| formula | space group | theory | plasma frequency ωp [eV] | √⟨v_F²⟩ [×10⁵ m/s] | figure of merit ρ0λ [×10⁻¹⁶ Ω m²] | smallest principal plasma frequency [eV] | ωp,max [eV] | resistivity × MFP along the best axis [×10⁻¹⁶ Ω m²] |
|---|---|---|---|---|---|---|---|---|
| tetragonal Cu₂NbZr₃ | P4/mmm | r2SCAN | 3.89 | 3.24 | 11.5 | 2.24 | 4.49 | 8.56 |